Relaxed structures from a DFT study of NH2 adsorbed on Mo(321) precovered with 3.6 N(CH3)2 per nm²

They can include metastable forms and reference structures, such as a clean host or a free molecule. Learned potentials proposed many of the starting structures, and made any amorphous part.

A slab (C8H26Mo66N5), relaxed in rev-vdW-DF2 with the first 30 atoms held:
105
Lattice="9.9571 0 0 -1.9914 11.1768 0 0 0 25" pbc="T T F"
Mo 0 0 6
Mo 7.966 1.863 6
Mo 5.974 3.726 6
Mo 3.983 5.588 6
Mo 1.991 7.451 6
Mo 0 9.314 6
Mo 2.987 0.532 6.841
Mo 0.996 2.395 6.841
Mo 8.961 4.258 6.841
Mo 6.97 6.121 6.841
Mo 4.978 7.983 6.841
Mo 2.987 9.846 6.841
Mo 5.974 1.065 7.683
Mo 3.983 2.927 7.683
Mo 1.991 4.79 7.683
Mo 0 6.653 7.683
Mo 7.966 8.516 7.683
Mo 5.974 10.379 7.683
Mo 8.961 1.597 8.525
Mo 6.97 3.46 8.525
Mo 4.978 5.322 8.525
Mo 2.987 7.185 8.525
Mo 0.996 9.048 8.525
Mo -0.996 10.911 8.525
Mo 3.983 0.266 9.366
Mo 1.991 2.129 9.366
Mo 0 3.992 9.366
Mo 7.966 5.854 9.366
Mo 5.974 7.717 9.366
Mo 3.983 9.58 9.366
Mo 6.998 0.814 10.202
Mo 4.991 2.675 10.215
Mo 3.001 4.529 10.225
Mo 1.019 6.398 10.205
Mo -0.984 8.269 10.222
Mo 6.98 10.119 10.228
Mo 8.001 3.169 11.05
Mo 0.052 1.306 11.071
Mo 6.001 5.042 11.06
Mo 4.021 6.912 11.079
Mo 2.026 8.767 11.08
Mo 0.036 10.63 11.066
Mo -0.997 5.595 11.807
Mo 2.996 11.174 11.83
Mo 3 1.879 11.907
Mo 0.997 3.75 11.882
Mo 6.97 7.47 11.909
Mo 4.989 9.343 11.889
Mo 5.976 2.348 12.742
Mo -0.042 7.912 12.71
Mo 7.973 0.491 12.783
Mo 3.958 4.233 12.799
Mo 1.974 6.064 12.783
Mo 7.954 9.819 12.797
Mo 8.985 2.995 13.437
Mo 6.972 4.836 13.434
Mo 1.016 1.126 13.47
Mo 4.953 6.738 13.473
Mo 3.004 8.529 13.517
Mo 1.038 10.448 13.539
Mo 4.017 1.534 14.263
Mo 0.007 5.287 14.307
Mo 7.966 7.088 14.259
Mo 4.076 10.952 14.297
Mo 2 3.442 14.475
Mo 6.013 9.056 14.463
N 1.585 9.037 15.102
H 0.933 8.278 15.341
H 8.604 0.657 15.914
N 3.291 2.501 16.01
H 4.695 4.093 16.01
N 7.237 8.043 16.01
H 1.876 9.503 15.968
N 5.137 10.312 16.043
N 1.002 4.6 16.062
H 2.444 6.158 16.083
H -1.276 9.595 16.064
H 1.882 0.995 16.52
H -0.349 3.035 16.545
H 5.783 6.56 16.46
C 7.896 0.243 16.647
C 4.279 3.347 16.703
H 3.859 8.755 16.704
C 8.222 8.857 16.738
C 1.725 5.676 16.762
H 7.222 1.06 16.977
C 2.683 1.586 16.989
C 0.124 3.907 17.02
C 6.589 7.12 16.958
H 5.116 2.73 17.087
H 1.021 6.445 17.139
C 4.324 9.674 17.088
H -0.933 8.214 17.157
H 3.442 0.885 17.392
H -0.677 4.582 17.381
H 7.322 6.39 17.354
H 3.528 10.358 17.449
H 6.462 11.068 17.535
H 3.82 3.864 17.566
H 2.268 5.274 17.639
H 7.748 9.385 17.586
H 2.263 2.144 17.846
H 6.165 7.668 17.82
H 0.698 3.568 17.903
H 4.947 9.417 17.965

A slab (C8H26Mo66N5), relaxed in rev-vdW-DF2 with the first 30 atoms held:
105
Lattice="9.9571 0 0 -1.9914 11.1768 0 0 0 25" pbc="T T F"
Mo 0 0 6
Mo 7.966 1.863 6
Mo 5.974 3.726 6
Mo 3.983 5.588 6
Mo 1.991 7.451 6
Mo 0 9.314 6
Mo 2.987 0.532 6.841
Mo 0.996 2.395 6.841
Mo 8.961 4.258 6.841
Mo 6.97 6.121 6.841
Mo 4.978 7.983 6.841
Mo 2.987 9.846 6.841
Mo 5.974 1.065 7.683
Mo 3.983 2.927 7.683
Mo 1.991 4.79 7.683
Mo 0 6.653 7.683
Mo 7.966 8.516 7.683
Mo 5.974 10.379 7.683
Mo 8.961 1.597 8.525
Mo 6.97 3.46 8.525
Mo 4.978 5.322 8.525
Mo 2.987 7.185 8.525
Mo 0.996 9.048 8.525
Mo -0.996 10.911 8.525
Mo 3.983 0.266 9.366
Mo 1.991 2.129 9.366
Mo 0 3.992 9.366
Mo 7.966 5.854 9.366
Mo 5.974 7.717 9.366
Mo 3.983 9.58 9.366
Mo 6.979 0.81 10.223
Mo 4.994 2.674 10.222
Mo 3.011 4.539 10.206
Mo 1.017 6.409 10.216
Mo -0.979 8.257 10.23
Mo 6.989 10.117 10.218
Mo 0.029 1.297 11.059
Mo 7.991 3.172 11.06
Mo 6.018 5.034 11.069
Mo 4.026 6.905 11.069
Mo 2.033 8.767 11.066
Mo 0.035 10.623 11.071
Mo 0.991 3.736 11.795
Mo 4.961 0.04 11.878
Mo 2.977 1.897 11.871
Mo -0.981 5.6 11.898
Mo 6.978 7.47 11.885
Mo 4.976 9.344 11.868
Mo 7.942 0.487 12.759
Mo 5.928 2.337 12.815
Mo 3.978 4.217 12.765
Mo 1.993 6.069 12.751
Mo -0.003 7.949 12.791
Mo 7.942 9.775 12.812
Mo 0.997 1.122 13.448
Mo 8.956 2.958 13.433
Mo 5.014 6.709 13.449
Mo 0.998 10.457 13.448
Mo 6.972 4.853 13.471
Mo 3.019 8.601 13.455
Mo 1.975 3.449 14.281
Mo 0.032 5.222 14.254
Mo 6.05 9.023 14.381
Mo 3.952 10.888 14.387
Mo 3.941 1.614 14.465
Mo 8.006 7.09 14.465
H 4.502 4.404 15.91
H 0.911 7.745 15.87
N 5.408 10.392 15.852
N 3.016 2.895 16.042
N -0.568 6.23 16.011
H 6.069 11.164 16
N 4.932 0.575 16.083
N 6.995 8.071 16.089
H 1.579 10.129 16.243
H 5.467 6.614 16.306
H 6.222 2.224 16.409
H -1.393 9.466 16.359
C 3.739 4.047 16.618
C 0.525 7.025 16.605
H 1.656 1.4 16.686
H 7.964 4.793 16.658
H 3.048 4.886 16.832
H 5.086 10.065 16.771
H 1.36 6.365 16.913
C 6.027 7.338 16.917
C 2.236 10.739 16.883
C 5.706 1.439 16.982
C 7.804 8.938 16.954
C 2.161 2.295 17.078
C 8.822 5.358 17.052
H 1.385 3.009 17.417
H -0.379 4.631 17.41
H 5.298 8.029 17.388
H 2.956 10.056 17.382
H 6.467 0.857 17.537
H 0.185 7.567 17.506
H 7.179 9.693 17.469
H 4.228 3.771 17.571
H 3.617 0.03 17.676
H 5.05 1.908 17.734
H 6.533 6.793 17.735
H 8.301 8.342 17.738
H 8.496 5.949 17.929
H 2.759 2.014 17.966

A slab (C8H26Mo66N5), relaxed in rev-vdW-DF2 with the first 30 atoms held:
105
Lattice="9.9571 0 0 -1.9914 11.1768 0 0 0 25" pbc="T T F"
Mo 0 0 6
Mo 7.966 1.863 6
Mo 5.974 3.726 6
Mo 3.983 5.588 6
Mo 1.991 7.451 6
Mo 0 9.314 6
Mo 2.987 0.532 6.841
Mo 0.996 2.395 6.841
Mo 8.961 4.258 6.841
Mo 6.97 6.121 6.841
Mo 4.978 7.983 6.841
Mo 2.987 9.846 6.841
Mo 5.974 1.065 7.683
Mo 3.983 2.927 7.683
Mo 1.991 4.79 7.683
Mo 0 6.653 7.683
Mo 7.966 8.516 7.683
Mo 5.974 10.379 7.683
Mo 8.961 1.597 8.525
Mo 6.97 3.46 8.525
Mo 4.978 5.322 8.525
Mo 2.987 7.185 8.525
Mo 0.996 9.048 8.525
Mo -0.996 10.911 8.525
Mo 3.983 0.266 9.366
Mo 1.991 2.129 9.366
Mo 0 3.992 9.366
Mo 7.966 5.854 9.366
Mo 5.974 7.717 9.366
Mo 3.983 9.58 9.366
Mo 6.983 0.812 10.214
Mo 5.005 2.682 10.206
Mo 3.007 4.547 10.217
Mo 1.013 6.393 10.227
Mo -0.982 8.254 10.232
Mo 6.985 10.116 10.22
Mo 0.026 1.298 11.058
Mo 8.008 3.182 11.075
Mo 6.021 5.044 11.066
Mo 4.025 6.905 11.072
Mo 2.027 8.754 11.065
Mo 0.027 10.613 11.056
Mo 4.963 0.034 11.849
Mo 2.985 1.876 11.796
Mo 1.011 3.733 11.891
Mo -0.988 5.618 11.906
Mo 6.968 7.475 11.881
Mo 4.966 9.348 11.876
Mo 7.933 0.497 12.766
Mo 5.966 2.352 12.761
Mo 3.993 4.215 12.754
Mo 1.978 6.081 12.804
Mo -0.017 7.922 12.797
Mo 7.928 9.767 12.812
Mo 0.981 1.092 13.43
Mo 0.995 10.432 13.427
Mo 8.96 2.973 13.458
Mo 7.017 4.875 13.483
Mo 4.998 6.716 13.451
Mo 3 8.607 13.45
Mo 2.017 3.345 14.248
Mo 3.957 1.59 14.285
Mo 5.992 9.048 14.386
Mo 3.927 10.949 14.395
Mo 0.091 5.263 14.452
Mo 7.967 7.104 14.474
H 0.163 8.502 15.932
N 5.294 10.382 15.891
N 4.93 0.873 16.037
N 1.289 4.162 16.046
N -0.596 6.504 16.037
H 6.303 2.489 16.073
N 6.843 8.03 16.101
H 5.955 11.135 16.114
H 2.837 5.605 16.191
H 5.411 6.458 16.174
H 1.396 7.283 16.247
H -0.186 2.67 16.402
C 0.354 7.561 16.472
H 8.187 9.618 16.512
H 1.597 10.466 16.458
C 5.728 1.864 16.773
C 2.323 4.866 16.823
C 5.832 7.242 16.826
H 4.906 10.026 16.773
C 0.691 3.114 16.897
H 8.223 4.918 16.86
C 4.194 0.036 16.991
C 7.524 8.923 17.049
H 1.421 2.303 17.089
H 3.081 4.149 17.197
C 8.84 5.766 17.194
H 4.999 7.885 17.178
H 5.078 2.521 17.383
H 6.436 1.36 17.464
H 3.522 0.65 17.622
H 0.265 7.745 17.557
H 6.798 9.516 17.633
H 1.89 5.379 17.704
H 6.26 6.75 17.718
H 2.902 10.681 17.671
H -0.293 5.382 17.815
H 8.223 6.408 17.843
H 8.122 8.354 17.779
H 0.381 3.517 17.88

A slab (C8H26Mo66N5), relaxed in rev-vdW-DF2 with the first 30 atoms held:
105
Lattice="9.9571 0 0 -1.9914 11.1768 0 0 0 25" pbc="T T F"
Mo 0 0 6
Mo 7.966 1.863 6
Mo 5.974 3.726 6
Mo 3.983 5.588 6
Mo 1.991 7.451 6
Mo 0 9.314 6
Mo 2.987 0.532 6.841
Mo 0.996 2.395 6.841
Mo 8.961 4.258 6.841
Mo 6.97 6.121 6.841
Mo 4.978 7.983 6.841
Mo 2.987 9.846 6.841
Mo 5.974 1.065 7.683
Mo 3.983 2.927 7.683
Mo 1.991 4.79 7.683
Mo 0 6.653 7.683
Mo 7.966 8.516 7.683
Mo 5.974 10.379 7.683
Mo 8.961 1.597 8.525
Mo 6.97 3.46 8.525
Mo 4.978 5.322 8.525
Mo 2.987 7.185 8.525
Mo 0.996 9.048 8.525
Mo -0.996 10.911 8.525
Mo 3.983 0.266 9.366
Mo 1.991 2.129 9.366
Mo 0 3.992 9.366
Mo 7.966 5.854 9.366
Mo 5.974 7.717 9.366
Mo 3.983 9.58 9.366
Mo 6.979 0.81 10.223
Mo 4.994 2.674 10.222
Mo 3.011 4.539 10.206
Mo 1.017 6.409 10.216
Mo -0.979 8.257 10.23
Mo 6.989 10.117 10.218
Mo 0.029 1.297 11.059
Mo 7.991 3.172 11.059
Mo 6.018 5.034 11.069
Mo 4.026 6.905 11.069
Mo 2.033 8.767 11.066
Mo 0.035 10.623 11.071
Mo 0.991 3.736 11.795
Mo 4.961 0.04 11.878
Mo 2.977 1.896 11.871
Mo -0.981 5.6 11.897
Mo 6.978 7.47 11.885
Mo 4.976 9.344 11.868
Mo 7.942 0.487 12.759
Mo 5.928 2.337 12.815
Mo 3.978 4.216 12.765
Mo 1.992 6.069 12.751
Mo -0.003 7.948 12.792
Mo 7.942 9.775 12.812
Mo 0.997 1.122 13.447
Mo 8.956 2.958 13.433
Mo 5.014 6.709 13.448
Mo 0.998 10.457 13.448
Mo 6.971 4.853 13.47
Mo 3.018 8.601 13.455
Mo 1.974 3.449 14.28
Mo 0.031 5.222 14.254
Mo 6.049 9.023 14.381
Mo 3.952 10.888 14.387
Mo 3.941 1.614 14.465
Mo 8.005 7.09 14.464
H 4.498 4.399 15.915
H 0.905 7.745 15.877
N 5.406 10.391 15.853
N 3.012 2.891 16.042
N -0.571 6.227 16.012
H 6.068 11.161 16.003
N 4.935 0.578 16.083
N 6.991 8.069 16.089
H 1.583 10.131 16.248
H 5.468 6.606 16.303
H 6.226 2.227 16.404
H -1.401 9.469 16.361
C 3.732 4.044 16.619
C 0.519 7.021 16.609
H 1.656 1.391 16.683
H 7.962 4.787 16.654
H 3.04 4.884 16.828
H 5.083 10.062 16.771
H 1.355 6.363 16.916
C 6.024 7.333 16.915
C 2.24 10.744 16.886
C 5.71 1.444 16.979
C 8.817 5.353 17.05
C 7.799 8.935 16.955
C 2.156 2.288 17.075
H 1.376 2.999 17.411
H -0.383 4.627 17.409
H 5.291 8.023 17.382
H 2.961 10.062 17.385
H 6.471 0.863 17.536
H 0.178 7.561 17.512
H 7.172 9.685 17.474
H 4.215 3.77 17.576
H 3.622 0.036 17.679
H 5.054 1.915 17.73
H 6.528 6.791 17.735
H 8.3 8.338 17.737
H 8.488 5.943 17.927
H 2.751 2.012 17.966
